First-principles data

Q: What does WC give for an In atom occupying a Si lattice site (In(Si)) (site 3 of 15) in ordered Ge0.0625Si0.9375 [Cm] (1 in 45) (remark: doubtful: it includes the strain energy of another functional's geometry)?
A: The substitution energy is 0.92 eV.

Task: estimate the DFT-LDA result for V5B2Pb [I4/mcm] (remark: doubtful: it includes the strain energy of another functional's geometry).
Answer: heat of formation -0.26 eV/atom